{"compound": "CdHfTiO5", "space_group": "Cmc21, orthorhombic", "method": "r²SCAN", "formation energy [eV/atom]": -3.01}